DFT results

formula; space group; case; functional; remark; result
orthorhombic Ca2MoO4(010) slab; Pbca; top layer O, then Ca; r2SCAN+U; -; "occupied surface-state energy referenced to the valence band top 0.21 eV; isotropic surface stress f (tensile positive) -0.7 N/m"
rutile titania; -; Mg–vacancy defect pair (Mg_Ti–V_O); hybrid DFT (HSE06); sensitive to the host's soft mode; "binding energy for EF at midgap (energy released on pairing) 0.29 eV; binding energy for Fermi level at the host's own trapped electron's level (energy released on pairing) 0.05 eV; binding energy for neutral defects (energy released on pairing) 5.68 eV"